Computed values

* As1 Bi1 O3 (Cc): r2SCAN, of the electrons alone, at long wavelengths birefringence 0.131, refraction index 2.176
* BiGeSbO6 (P312), gap: HSE06, wavelength: 193, period: 100, width: 30, height: 150: Meep, on r2SCAN with the gap of HSE06 WGP extinction ratio at 193 nm 34.8 dB, WGP transmission T (λ = 193 nm) 26 %
* wurtzite BeS: DFT-r2SCAN atomic volume 14.5 Å³ per atom
* Ge1 O4 Pt1 (P2/m): DFT-r2SCAN incompressibility 249 GPa
* Mn2 Pd5 Sn1 (Pbam): r2SCAN+DMFT at 600 K with a fixed double counting, paramagnetic, with an assumed rate for phonons dc resistivity ρ at T = 600 K (DMFT) 141 micro-ohm cm, S(600 K) from paramagnetic DMFT 25 uV/K
* Na1 Nb1 O2 (P63/mmc): r2SCAN with independent particles and HSE06's gap, where absorption reaches 1 per μm (remark: by direct transitions alone, 0.11 eV above the indirect gap) optical absorption edge taken at α = 1 μm⁻¹ 2.41 eV
* Ge5 O12 Pb1 (P2), (001) surface: DFT-r2SCAN surface energy 1.20 J/m²
* Sr2SnO4 (P42/ncm), wavelength: 193, thickness: 2000, diameter: 80, bias: 5, gap: HSE06, bands: semilocal: AMSET (on r2SCAN's bands) μ_n (photodiode) 55.9 cm2/V·s, hole mobility in the photodiode 1.3 cm2/V·s